DFT results

ωB97M-V//r2SCAN+rVV10 predicts that (cyclopentadienyl)tris(dimethylamido)hafnium adsorbed on a full inhibitor layer of butyltrihydroxysilane (bound by Si(nBu)(OH)3 + NH2* → SiC4H11O3* + NH3; 3.4 per nm²) on amorphous Si$_{3}$N$_{4}$ surface with 4.3 NH$_{2}$ nm⁻² and 4.3 NH nm⁻² (in-plane cell area 1.16 nm²) (remark: not checked against measurements; one patch of a glass that a learned potential made; the slab has a lower form) has a molecular adsorption energy (negative if bound) of -0.90 eV.
rev-vdW-DF2//r2SCAN+rVV10 predicts that butylamine adsorbed on bare W(110) (1.13 nm² cell) (remark: this method missed its lab check on desorption) has a molecular adsorption energy (negative if bound) of -1.60 eV.
rev-vdW-DF2//r2SCAN+rVV10 gives HfCl4 adsorbed on a full inhibitor layer of methanesulfonic acid (bound by MeSO3H → CH3SO3* + ½ H2; 5.4 per nm²), less one molecule per cell, on pristine Cu(111) (in-plane cell area 1.48 nm²) (remark: not checked against measurements; the inhibitors move aside, over an unknown barrier; the reference layer relaxed to a lower form) a molecular adsorption energy (negative if bound) of -1.85 eV.
optB88-vdW//r2SCAN+rVV10 predicts that MoCl5 adsorbed on a full inhibitor layer of butanoic acid (bound by nPrCOOH + OH* → C4H7O2* + H2O; 3.4 per nm²) on amorphous SiO$_{2}$ with 4.1 OH/nm² (in-plane cell area 1.45 nm²) (remark: not checked against measurements; one patch of a glass that a learned potential made; the slab has a lower form) has a molecular adsorption energy (negative if bound) of -1.43 eV.
r2SCAN+rVV10 gives tetraisopropoxohafnium adsorbed on a full inhibitor layer of (dimethylamino)trimethylsilane (bound by SiMe3(NMe2) → SiC5H14N* + ½ H2; 1.9 per nm²), less one molecule per cell, on pristine Ru(0001) (in-plane cell area 1.57 nm²) (remark: not checked against measurements) a molecular adsorption energy (negative if bound) of -2.28 eV.
optB88-vdW//r2SCAN+rVV10 predicts that tricarbonyl(trimethylenemethane)ruthenium adsorbed on a full inhibitor layer of bis(dimethylamino)dimethylsilane (bound by SiMe2(NMe2)2 → SiC6H17N2* + ½ H2; 1.2 per nm²) on bare Pt(111) (1.67 nm² cell) (remark: not checked against measurements) has a molecular adsorption energy (negative if bound) of -1.62 eV.
optB88-vdW//r2SCAN+rVV10 gives Mo(C6H6)2 adsorbed on pristine Mo(110) (in-plane cell area 1.12 nm²) (remark: not checked against measurements; a structure isn't fully relaxed; crowded by its periodic images; the adsorbed molecule has a nearly broken bond) a molecular adsorption energy (negative if bound) of -3.71 eV.
optB88-vdW//r2SCAN+rVV10 predicts that MoF6 adsorbed on W native oxide, modeled as a-WO$_{3}$ with 4.1 OH/nm² (in-plane cell area 1.46 nm²) (remark: not checked against measurements; one patch of a glass that a learned potential made) has a molecular adsorption energy (negative if bound) of -0.58 eV.
optB88-vdW//r2SCAN+rVV10 gives SiCl4 adsorbed on amorphous Al$_{2}$O$_{3}$ with 7.2 OH/nm² (in-plane cell area 1.11 nm²) (remark: not checked against measurements; includes a surface proton's move; one patch of a glass that a learned potential made; the slab has a lower form) a molecular adsorption energy (negative if bound) of -0.87 eV.
rev-vdW-DF2//r2SCAN+rVV10 predicts that RuO4 adsorbed on a full inhibitor layer of 1,2,4-triazole (bound by triazole → C2H2N3* + ½ H2; 5.6 per nm²) on TiN (100), bare (in-plane cell area 1.78 nm²) (remark: not checked against measurements) has a molecular adsorption energy (negative if bound) of -0.40 eV.
HSE06-D3(BJ)//r2SCAN+rVV10 predicts that benzaldehyde adsorbed on amorphous HfO$_{2}$ with 6.7 OH/nm² (in-plane cell area 1.19 nm²) (remark: not checked against measurements; one patch of a glass that a learned potential made) has a molecular adsorption energy (negative if bound) of -1.47 eV.
optB88-vdW//r2SCAN+rVV10 predicts that MoO2Cl2 adsorbed on a full inhibitor layer of butanethiol (bound by BuSH → C4H9S* + H*; 5.1 per nm²) on pristine C54-TiSi$_{2}$(001) (in-plane cell area 1.57 nm²) (remark: not checked against measurements; the slab has a lower form) has a molecular adsorption energy (negative if bound) of -0.77 eV.
optB88-vdW//r2SCAN+rVV10 gives trimethoxy(propyl)silane adsorbed on amorphous Ta2O5 with 4.7 OH per nm² (1.27 nm² cell) (remark: not checked against measurements; one patch of a glass that a learned potential made; the slab has a lower form) a molecular adsorption energy (negative if bound) of -1.71 eV.